Calculated properties

1. tetragonal RhPdNi2Ge2 [P4mm], neutral palladium-on-germanium antisite defect (next to 4 Ni, 4 Pd and 1 Rh), 24-atom supercell, elemental reference states: r²SCAN+rVV10 formation energy 3.0 eV
2. tetragonal Ru6CoCuAl8 [P4/mmm], neutral cobalt-on-ruthenium antisite defect (site 3 of 4), 32-atom simulation cell: HSE06 density of states within about 0.4 eV of the Fermi level 0.316 states/eV per atom
3. monoclinic cobalt ditelluride (CoTe2) [C2/m], (100)-oriented surface, thickness t = 9.6 Å: HSE06 (remark: doubtful: it includes the strain energy of another functional's geometry) surface energy 0.6 J/m2
4. MgRuGa [I4mm]: r²SCAN volume 15 Å³/atom
5. rhombohedral Ta5V2C7 [R-3m], substitutional tungsten on the tantalum site (site 3 of 3), with 6.67% tungsten: LDA density of states within about 0.4 eV of the Fermi level 0.403 states/eV per atom
6. trigonal ordered W0.25Mo0.75S0.25Se1.75 [P3m1], neutral selenium vacancy (site 2 of 7), 36-atom supercell, elemental reference states: PBEsol (remark: doubtful: it includes the strain energy of another functional's geometry) formation energy 3.1 eV
7. monoclinic BiSbSe2Te [P2_1/m]: LAK (remark: doubtful) hole mass (harmonic mean over directions) 0.537 m_e
8. Zr6RuSi2 [P-62m]: PET-MAD-S 1.6 (machine-learned potential) volume 20 Å³/atom
9. tetragonal Sc3VRu4 [P4/mmm], (110)-oriented surface, thickness t = 4.4 Å: HSE06 work function 3.2 eV
10. Heusler NbCo2Al [Fm-3m], (110) surface, 4.2 Å film: r²SCAN (remark: doubtful) work function 4.4 eV
11. SrRhGeSi2 [I4mm], neutral Sr vacancy, 25-atom cell, from the pure elements: HSE06 (remark: doubtful: it includes the strain energy of another functional's geometry) formation energy 3.8 eV
12. trigonal RbCdInCl6 [P312], (11-20)-oriented surface, thickness t = 10.0 Å: N12 computed smallest direct gap 3.181 eV
13. tetragonal BaSrCa2Sb2O [I4mm], (100)-oriented surface, thickness t = 9.6 Å: r²SCAN+rVV10 electron affinity 2.2 eV
14. tetragonal LaAuGa2Al4 [P4/mmm]: r²SCAN lattice constant a 4.365 Å, lattice constant c 8.143 Å
15. tetragonal CsAgCdTe2 [I-4m2], substitutional aluminum on the cadmium site, 1 out of 5: PBEsol computed widest gap near the Fermi level 0.975 eV, computed gap between filled and empty levels 0.000 eV
16. tetragonal Zr4MnRh3 [P4/mmm], (110)-oriented surface, thickness t = 6.8 Å: PBEsol (remark: doubtful) density of states within about 0.2 eV of the Fermi level 0.915 states/eV per atom